Within SevenNet-0+D3(BJ) (machine-learned potential), orthorhombic ordered BiOCl0.75Br0.25 in Amm2 is found to have a shear modulus (Hill average) of 25.10 GPa, a Young's modulus (Hill average) of 63.97 GPa, a Poisson's ratio (Hill average) of 0.274, a longitudinal speed of sound in a polycrystal of 3.204 km/s, a transverse speed of sound in a polycrystal of 1.787 km/s and an elastic Debye temperature of 221.5 K. Within MACE-MPA-0 (machine-learned potential), tetragonal NaCuLu2O4 in I-4m2 is found to have a formation energy of -2.71 eV/atom.